Crystal & Symmetry & System & Functional & Remark & Mean distance to the nearest neighbour [Å] & Distance between the film's outermost nuclei [Å] & Shortest distance between two atoms [Å] \\
\hline
rhombohedral Ca$_4$Zn$_2$Al & R$\bar{3}$m, no. 166 & (10$\bar{1}$1) face, slab thickness = 8.7 Å & r²SCAN & - & 2.943 & 7.553 & 2.449 \\
orthorhombic NiSeO$_3$ & Pnma, no. 62 & (100) face, slab thickness = 8.8 Å & HSE06 & not the ground state & 1.777 & 7.846 & 1.699 \\
rhombohedral SrCaRhGa & R3m, no. 160 & (11$\bar{2}$0) face, slab thickness = 10.6 Å & r²SCAN & - & 2.724 & 8.828 & 2.366 \\
tetragonal La$_4$Y$_4$Sc & I4/mmm, no. 139 & (001) face, slab thickness = 5.1 Å & r²SCAN & - & 3.368 & 2.525 & 3.264 \\